DFT results

According to r2SCAN, an O atom (bonded to 1 In and 2 Ga; 2.81 Å from the defect) at interstitial H (charge -1; as a hydroxyl; nearest metals Ga at 2.2 Å, In at 2.6 Å, In at 2.6 Å, Zn at 2.9 Å and In at 3.4 Å) in InGaZnO4 quenched into the amorphous state at 270 K ps⁻¹ (remark: not checked against measurements; a learned potential made the glass; it may ionize in a larger cell; metals trap two of the electrons, and in HSE06 such forms are almost never as stable as charge +1; without the cell's charged background, about 0.2 eV higher per unit of positive charge; with the core hole its sign may differ) has a ΔEB(O 1s, initial state) with respect to the pristine-film O average of 0.87 eV and an initial-state O 1s core-level binding energy shift relative to the same atom in the defect-free structure of 0.26 eV. According to r2SCAN, interstitial O in wurtzite ZnO [P63mc] (charge 0, atom: O with 1 O at 1.47 Å and 2 Zn at 1.94 Å, part of the defect) has an O Bader charge q (ground state) of -0.72 e and a defect-induced change in the Bader charge on oxygen of 0.55 e. At the PBEsol on r2SCAN geometries level, a single Pb impurity in porous organosilicate glass (SiCOH) with methyl groups numbering two-thirds of the Si atoms (in the 0 charge state, mean over the most stable site of each cell) (remark: not checked against measurements; the glass is a bond-switching model) shows a solution energy with respect to elemental bulk Pb of 2.50 eV and a solution energy referenced to the isolated Pb atom of -0.85 eV. At the HSE06 ΔSCF on r2SCAN+rVV10 geometries level, a Hf atom (in Cl3Hf; bonded to 3 Cl, and to 3 F of the surface) of reacted HfCl4 (split into Cl3FHf (with F from the slab, on F) and Cl (on Si)) on Si(100)-(2×1), with one F on each dimer atom (coverage 0.85 per nm²) (remark: its lab check passed, but had no case like this; its calibration, in a metal, may not carry over; other products may be lower; less sure for a transition metal in a compound) shows a binding energy Eb of the hafnium 4f7/2 level with respect to the vacuum level of the surface without adsorbates (calibrated to one measured line) of 23.45 eV. According to r2SCAN+rVV10, Mo(C6H6)2 adsorbed on diamond(100)-(2×1), with one H on each dimer atom (coverage 0.99 per nm², intact) has a net Bader charge of the adsorbate of -0.01 e and an adsorbate-induced shift of the vacuum level of -0.06 eV. According to DD-PBE0, interstitial H in amorphous In-Ga-Zn-O with an In:Ga:Zn atomic ratio of 3:1:1 (sample #6, 168 atoms) (remark: a learned potential made the glass; not checked against measurements) has a +1/-1 charge-state transition level measured downward from the CBM (each charge at its preferred site, non-hydride configurations excluded at -1) of -0.85 eV and a depth of the thermodynamic transition level ε(+1/-1) below the CBM, using the most stable site for each charge of -0.32 eV. At the r2SCAN+rVV10 level, the reaction WCl5 → WCl4* + Cl* at a full inhibitor layer of aniline (bound by aniline → C6H6N* + ½ H2; 4.5 per nm²) on bare TiN(100) surface (simulation cell cross-section 1.78 nm²) shows a transition-state Bader charge of the reacting Ti atom of 1.95 e, a transition-state Bader charge of the reacting W atom of 2.03 e and a transition-state Bader charge of the reacting Cl atom of -0.67 e. According to scalar-relativistic r2SCAN, an isolated neutral Cd–Sb atom pair (lowest-lying state found, rV(r)/(Z_1Z_2) in atomic units) (remark: not checked against measurements) has a Coulomb screening function at an internuclear distance of 2.4 Å of 2.9e-05, a Coulomb screening function at an internuclear distance of 2.6 Å of -9.52e-06 and a Coulomb screening function at an internuclear distance of 2.8 Å of -2.57e-05. According to HISS, an interstitial N2 molecule in amorphous In-Ga-Zn oxide (In:Ga:Zn = 4:2:3) (at a site beside a void where it rests at charge 0 as an N2 molecule, with N bonded to Zn at 2.42 Å, and N bonded to Zn at 2.27 Å, Fermi level at the conduction band minimum, against N2 gas) (remark: a learned potential made the glass; not checked against measurements; without dispersion; one site in one model) has a formation energy in charge state 0 of 1.52 eV. At the RPBE on rescaled r2SCAN geometries level, an isolated [0001] wire in vacuum, 0.8 nm in diameter, of hexagonal ruthenium metal (Ru) [P63/mmc] (16 atoms/cell) (remark: not checked against measurements) shows an excess energy with respect to bulk at 0 K of 1.310 eV per atom and an energy relative to bulk, normalised to the nominal surface area (T = 0 K) of 3.05 J m-2. According to rev-vdW-DF2//r2SCAN+rVV10, the H2O2 adsorption complex on OH-covered amorphous SiO2, with 4.1 OH groups/nm² (coverage 0.69 × 10¹⁴ cm⁻², molecular state) (remark: the same calculation in r2SCAN+rVV10 missed its lab check; one small patch, and a learned potential made the glass; the surface is metastable, as it has a lower form) has an E_ads (negative for stable adsorption) of -0.75 eV. According to HSE06 on r2SCAN geometries, InAs:Te (F-43m, N_Te = 6.6×10²⁰ cm⁻³, 3.7% of As sites) (periodically arranged neutral impurities, cell dimensions from r2SCAN+rVV10 for the undoped crystal, no spin-orbit interaction) (remark: this method missed its lab check; the sampled k-points may miss some valleys) has a blue shift of the absorption edge of the undoped host at the same electron concentration in jellium of 1.487 eV, an optical effective mass m*_opt of the dopant-free host with as many extra electrons and a uniform neutralizing background of 0.231 m0 and an intraband plasma frequency of the pure host at equal electron doping with a homogeneous neutralizing background of 1.98 eV. At the HSE06 ΔSCF on r2SCAN+rVV10 geometries level, an O atom (in CH3O3S; bonded to S; accepting an H bond from O) of the adsorbed product of the step OH* + MeSO3H → O3SMe* + H2O on hydroxyl-covered hexagonal La2O3(0001) bearing 10.0 OH groups per square nanometer (areal coverage of 0.83 per square nanometer) (remark: its lab check passed, but had no case like this; one of several forms of this termination; the surface is metastable, as it has a lower form; the product may have lower forms; a little less sure, as it converged slowly) shows a binding energy Eb of the oxygen 1s level with respect to the vacuum level of the surface without adsorbates (calibrated to one measured line) of 536.11 eV. According to rev-vdW-DF2//r2SCAN+rVV10, the etch step *MoCl4 + *Cl → MoCl5(g) (the Mo is an adatom, and takes Cl from the terrace) on Mo(110) with 0.9×10¹⁴ Cl/cm² on its terrace (1.12 nm^2 surface supercell) (remark: not checked against measurements; the open-shell product is less sure) has a ΔEr for forming the separated products of 7.64 eV. At the r2SCAN+rVV10//rev-vdW-DF2 level, CH2NCH adsorbed on Ru/Si-terminated CsCl-type RuSi(110) (remark: the same calculation in rev-vdW-DF2 missed its lab check) shows a formation energy taking CH4(g), NH3(g) and H2(g) as reference states of 3.46 eV. According to r2SCAN + T-matrix and Boltzmann transport, Li on Al's site in zinc-blende AlAs [F-43m] (charge -2, no free-carrier scattering, 1e20 defects/cm³) (remark: this method missed its lab check on dopants that give free carriers; the defect's scattering is probably a little low; the change in the bonds probably reaches beyond the atoms calculated) has a relative lowering of the 300 K lattice thermal conductivity of 61 % and a defect-induced thermal resistivity at 300 K of 15 m K/kW. At the scalar-relativistic r2SCAN level, an isolated neutral Li–In atom pair (lowest electronic state found, unrestricted calculation) shows a 2M_S at R = 2.4 Å of 2. According to optB88-vdW//rev-vdW-DF2, the reaction Al(CH3CH(CH2)CH3)2Cl* → Al(CH3CH(CH2)CH3)2* + Cl* on Al-terminated Al3Ta(110) (remark: the same calculation in rev-vdW-DF2 missed its lab check) has an ETS relative to the gas-phase reactant of -1.41 eV. According to r2SCAN+rVV10, a C atom (bonded to 2 F and C, and to Si of the surface; one of 2 alike) of intact adsorbed hexafluorobutadiene on clean NiSi(010) slab (Miller indices referred to the Pnma cell with b shortest) (areal coverage of 0.89 per square nanometer) (remark: the thin slab distorts; the surface is metastable, as it has a lower form; at best metastable, as a reacted form is lower) has a C–F bond length of 1.38 Å, a d_C-C of 1.51 Å, a r(C_ads–Si_surf) of 1.98 Å and a height above the topmost non-hydrogen atom of the adsorbate-free surface of 2.0 Å. At the HSE06 on r2SCAN geometries level, an O atom (bonded to 1 In and 3 Zn; 2.59 Å from the defect) at an O vacancy holding one H (charge -1; as H on metal; the missing O was bonded to 3 In and 1 Zn; nearest metals In at 1.7 Å, Zn at 2.0 Å, Zn at 2.2 Å, Zn at 2.7 Å and Zn at 3.0 Å) in amorphous ternary oxide containing indium and zinc in a mole ratio of 1 to 3 (remark: such values missed their lab check; a learned potential made the glass; it may ionize in a larger cell; metals trap two of the electrons, and in HSE06 such forms are almost never as stable as charge +1) shows a ¹⁷O quadrupole coupling constant (C_Q) of 3.65 MHz. According to r2SCAN-D4//PBE0-D3(BJ), the gas-phase reaction HfF(NMe2)3 → Hf(NMe2)3 + F (remark: not checked against measurements) has a bond dissociation enthalpy, ΔH_298 of 675.0 kJ mol⁻¹. At the PBE0-D3(BJ)//ωB97X-D3(BJ) level, the splitting of a free Si3Cl8 molecule into neutral SiCl3SiCl2SiCl2 and Cl fragments (parent molecule: octachlorotrisilane) (remark: not checked against measurements) shows a BDE(0 K) of 4.44 eV. At the RPBE//rev-vdW-DF2 level, CHC* on Ni-terminated δ-Ni2Si(100) (b < a < c) (cell cross-section 1.05 nm^2) (remark: not checked against measurements) shows a mean formation energy per adsorbate at 6.7 per nm², against CH4(g) and H2(g) of 4.21 eV and a mean formation energy per adsorbate at 7.6 per nm², against CH4(g) and H2(g) of 4.28 eV. At the HSE06 level, hafnium-doped wurtzite AlN (12.5% of the cation sites) with 4.17% compensating cation vacancies (zero pressure, one Al40Hf6N48 SQS) shows a vL along c at constant D of 8.30 km/s. At the ωB97M-V/C-PCM//B3LYP-D4 level, the aqueous oxidation of the Si-Si bond of SiH(OH)2-SiH3 (a cluster model of silicon) by H2O2 (3 further explicit waters, etchant at 1 mol/L, multistep oxidation) (remark: this method missed its lab check) shows a ΔG(separated reactants → reactant complex) at 25 °C of 20.3 kJ mol⁻¹, a Gibbs free energy of the first transition state (Si-O bond formation and 3 H transfers) relative to the separated reactants at 25 °C of 82.8 kJ mol⁻¹, a ΔG of the adduct intermediate with respect to the separate reactants at 25 °C of 41.5 kJ mol⁻¹, a ΔG(TS2) vs. separated reactants (Si–O forming, Si–Si and O–O breaking, 2 H transfers, 25 °C) of 93.9 kJ mol⁻¹ and a Gibbs free energy change from the separated reactants to the product complex at 25 °C of -541.7 kJ mol⁻¹. According to r2SCAN+rVV10, Ta,N-codoped polar orthorhombic HfO2 (Pca2₁) with Ta on 12.5% of cation sites and N on 6.25% of anion sites (zero pressure, one Hf28Ta4O60N4 SQS) has a crystal volume per cation-sublattice site of 32.87 Å^3 and a ⟨δ_polar⟩ of the anions from fluorite sites of 0.286 Å. At the HSE06 on r2SCAN geometries level, a Ga atom (bonded to 4 O; 3.49 Å from the defect) at an O vacancy holding one H (charge -1; as H on metal; the missing O was bonded to 3 Ga; nearest metals Ga at 1.6 Å, Ga at 1.8 Å, Ga at 2.1 Å, Ga at 3.4 Å and Ga at 3.4 Å) in amorphous ternary oxide containing gallium and zinc in a mole ratio of 5 to 1 (remark: such values missed their lab check; a learned potential made the glass; metals trap two of the electrons, and in HSE06 such forms are almost never as stable as charge +1) shows a ⁷¹Ga quadrupolar coupling constant C_Q of 21.7 MHz. At the LAK on r2SCAN geometries level, Sc-doped InGaZnO4 (R3m, 25% of Zn sites substituted, 3.1×10²¹ cm⁻³) (crystalline, Ga and Zn in distinct layers, ordered neutral dopants, lattice constants fixed at pristine r2SCAN values, SOC neglected) (remark: not checked against measurements) shows a conduction-band shift ΔEc relative to the undoped crystal, aligned at the host cores of 0.041 eV, a band-unfolding weight of the CBM state of 98 % and a Sc character of the CBM of 1.7 %. According to HSE06, O vacancy near the amorphous SiO2/amorphous InGaZnO4 interface (6.3 Å into the amorphous InGaZnO4 from interface 2, total charge +1, reaction: H in the O vacancy → the vacancy + H on a nearby anion) (remark: one path at one site in one model; not checked against measurements) has a barrier for the forward reaction of 1.41 eV, a barrier height for the reverse reaction of 0.88 eV and an energy of the final state relative to the initial state of 0.54 eV. According to r2SCAN, an O atom (bonded to 1 Ga and 3 Zn; 3.85 Å from the defect) at interstitial H (charge -1; as H on metal; nearest metals Zn at 1.7 Å, Zn at 1.7 Å, Zn at 2.6 Å, Ga at 2.6 Å and Zn at 3.4 Å) in amorphous Ga-Zn oxide (Ga:Zn = 1:2) (remark: not checked against measurements; a learned potential made the glass; usually not the lowest form at this charge; without the cell's charged background, about 0.2 eV higher per unit of positive charge; with the core hole its sign may differ) has a ΔEB(O 1s, initial state) with respect to the pristine-film O average of 0.38 eV and an initial-state O 1s core-level binding energy shift relative to the same atom in the defect-free structure of -0.12 eV. At the r2SCAN+rVV10//rev-vdW-DF2 level, CH3CH2CH2C* → CH3CH2CHC* + H* on Rh(211) (remark: the same calculation in rev-vdW-DF2 missed its lab check; the slab's lower magnetic state isn't used) shows an activation energy from the adsorbed reactant of 0.58 eV. According to PBEsol on r2SCAN+rVV10 geometries, an unsupported 5-cation-layer Hf0.5Zr0.5O2 (-111) slab cleaved from the monoclinic P21/c phase (alternating Hf/Zr layers, coverage of 4 HF per 44 Å² surface cell on each side) (remark: not checked against measurements) has a γ_surf (mean of both faces, relative to the crystal and free HF at 0 K) of -1.01 J m-2, an energy above the monoclinic bulk (space group P21/c), with HF referenced to the free molecule at 0 K of -277.9 meV per cation and an average adsorption energy E_ads per HF molecule, referenced to the clean slab (negative if favourable) of -1.468 eV.